Computed values

| Crystal | Space group | Functional | Remark | Structural energy difference relative to the P2/c form [meV atom⁻¹] |
|---|---|---|---|---|
| scandium orthoniobate | No. 12 | LAK | doubtful: it includes the strain energy of another functional's geometry | 21.51 |